With DFT-LDA, we obtain for Li2SeS [P63mc] a LiS–LiSe mixing energy (P63/mmc endmembers as reference) of 12.65 meV atom⁻¹ and a largest normal-mode wavenumber at the simulation cell's Brillouin-zone center of 342.1 cm⁻¹.